DFT results

Compound & Symmetry & Method & Result \\
\hline
C15 ThMg2 & - & r2SCAN meta-GGA & Th-6d N(EF) per eV per Th atom 1.53; Th-5f N(EF) per eV per Th atom 0.28 \\
Ca2PdPt3Ga4 & P-4m2, no. 115 & r2SCAN meta-GGA & ε2^inter(3 eV) 6.4; ε2^inter(5 eV) 5.8 \\
YZn9In2 & R-3m, no. 166 & r2SCAN meta-GGA & atomic volume 17.1 Å^3/atom \\
CaAg2Ga2 & P4/nmm & r2SCAN meta-GGA & atomic volume 20.5 Å^3/atom \\
Zr4ZnO2 & Cmcm, no. 63 & r2SCAN meta-GGA & average Bader charge of Zr 1.17 e; average Bader charge of Zn -1.64 e; average Bader charge of O -1.52 e \\
Ti2CrB2 & P4/mbm, no. 127 & r2SCAN meta-GGA & net magnetization 0.00 μ_B/atom \\
MgPd2Au6 & P42/mnm & r2SCAN meta-GGA & DOS at the Fermi level 0.26 per eV per atom \\
Ca2FeN2 & C2/m & r2SCAN meta-GGA & atomic volume 15.6 Å^3/atom \\
LaNiPoO6 & C2, no. 5 & r2SCAN+U & atomic volume 13.9 Å^3/atom \\
Rh5Zn & C2/m, no. 12 & r2SCAN meta-GGA & elastic constant C11 422 GPa; elastic constant C12 174 GPa; elastic constant C13 153 GPa; elastic constant C22 427 GPa; elastic constant C23 149 GPa; elastic constant C33 447 GPa \\
Ti4Au2Zn5 & P2/m, no. 10 & r2SCAN meta-GGA & resistivity–mean free path product along the worst axis 36.2 ×10⁻¹⁶ Ω m²; transport spin polarization 3 % \\
Ce2HCl3 & C2/m, no. 12 & r2SCAN+U & minimum cerium–hydrogen bond distance d_min 2.38 angstrom; minimum cerium–chlorine bond distance d_min 2.86 angstrom \\